crystal, space group, system, experimental value, theory, remark, result
intermetallic ScZrRuIn, "P4mm, #99", "niobium incorporated on the scandium sublattice, 1 in 8", -, BEEF-vdW, -, theoretical gap between the highest occupied and lowest unoccupied levels 0.000 eV
Y5CuTe4 (yttrium copper telluride), "I4/m, #87", -, -, DFT-PBEsol, -, elastic modulus C33 169.5 GPa; elastic modulus C44 21.12 GPa; Poisson's ratio from the Hill-averaged bulk and shear moduli 0.275; longitudinal sound velocity v_l (polycrystalline) 4.221 km/s; v_t (polycrystal) 2.351 km/s; elastic-constant Debye temperature T_D 259.5 K
As9Se2S4, "P-1, #2", -, -, rev-vdW-DF2, doubtful: a label or description may not fit the structure that was computed, enthalpy of mixing ΔH_mix from the R-3m end members As3Se2 and As3S2 1.918 meV per atom
VCoAs, -, "(110) film, about 8 Å thick (on the ordered crystal's own axes)", -, DFT-r2SCAN, doubtful, E_vac − E_VBM 4.7 eV
TiVO4 (titanium vanadium oxide), "P21/m, #11", "bromine incorporated on the oxygen sublattice (site 4 of 4), 1 in 16", -, DFT-HSE06, doubtful, theoretical largest E_g near the Fermi energy 2.146 eV
NiSO4, Cmcm, -, "ordered moment 2.1 μB (CrVO4 type, for Ni, neutron diffraction)", DFT-HSE06, not the ground state, theoretical largest E_g near the Fermi energy 4.755 eV; theoretical gap between the highest occupied and lowest unoccupied levels 4.755 eV; maximum local spin moment 1.781 μB
LiSc2BiO6 (lithium scandium bismuth oxide), "R3, #146", "neutral scandium-site vacancy (site 2 of 2), 40-atom cell", -, EV93, -, theoretical gap between the highest occupied and lowest unoccupied levels 0.955 eV
In2Al3P5, C2, "(100) surface, 8.9 Å film", -, PBEsol+D3(BJ), -, theoretical bandgap energy 1.0 eV
RaB2PbO6, "R-3, #148", "neutral boron-site vacancy, 30-atom cell, from the pure elements", -, DFT-PBEsol, -, energy of formation 10.1 eV
YbF3 (ytterbium fluoride), "Pnma, #62", -, -, DFT-r2SCAN, doubtful; 4f levels left out, theoretical largest E_g near the Fermi energy 8.841 eV
Cu2MoCl6 (copper molybdenum chloride), "R3, #146", -, -, r2SCAN+D3(BJ), -, net spin moment 0.2 Bohr magnetons per atom
FeBi2F8 (iron bismuth fluoride), "C2/m, #12", "(010) surface plane, 7.3 Å film", -, DFT-PBEsol, -, electron affinity χ 3.7 eV
Zn8S6TeSe, Pm, -, -, N12, -, m_h* (harmonic average over directions) 0.343 m_0; median ħω of optical transitions 6.022 eV
Ga4PAs3, "P3m1, #156", "neutral gallium-site vacancy (site 4 of 8), 48-atom cell, from the pure elements", -, BEEF-vdW, doubtful: it includes the strain energy of another functional's geometry, energy of formation 3.9 eV
Bi4S3Te3, "Cm, #8", "neutral antisite tellurium on the bismuth sublattice (site 3 of 4), 30-atom cell", -, PBEsol+D3(BJ), "doubtful: the moment doesn't fit the electron count, so bands are partly filled on this k-mesh", total magnetic moment per cell 0.774 μB; maximum local spin moment 0.232 μB
intermetallic RuAl6, "Cmcm, #63", "indium incorporated on the aluminum sublattice (site 3 of 3), 1 in 24", -, r2SCAN+rVV10, -, substitution energy 0.8 eV
AlNbO4, C2/c, -, -, DFT-r2SCAN, -, elastic-constant Debye temperature T_D 649.4 K
K4H3F, "I4/mmm, #139", -, -, rMS-RPBEl, -, m_e* 0.84 m_0
RbAgO2 (rubidium silver oxide), "C2/c, #15", -, -, HISS, -, theoretical lowest direct band-gap energy E_dir 4.026 eV
Ta4V2C3 (tantalum vanadium carbide), "P3m1, #156", "hafnium incorporated on the tantalum sublattice (site 3 of 4), 1 in 16", -, r2SCAN-L, doubtful: it includes the strain energy of another functional's geometry, substitution energy 0.0 eV
hcp Al, P63/mmc, "Hg substituting for Al, 1 in 48", -, r2SCAN+SOC, doubtful: it includes the strain energy of another functional's geometry, substitution energy 0.8 eV
SiGe, P1, "Ga substituting for Si (site 6 of 7), 1 in 14", -, DFT-PBEsol, doubtful, substitution energy 0.3 eV
alpha-ZrI2, -, "ultrathin sheet, 1 layer", -, HSE06+D3, -, mean nearest-neighbour (NN) spacing 2.919 angstrom; thickness t measured between outermost atomic centres 4.378 angstrom; lattice constant a 3.720 angstrom; unit-cell parameter b 6.850 angstrom
ZrTi3C2 (zirconium titanium carbide), "P-3m1, #164", "neutral antisite zirconium on the titanium sublattice, 36-atom cell, from the pure elements", -, DFT-r2SCAN, -, energy of formation 0.2 eV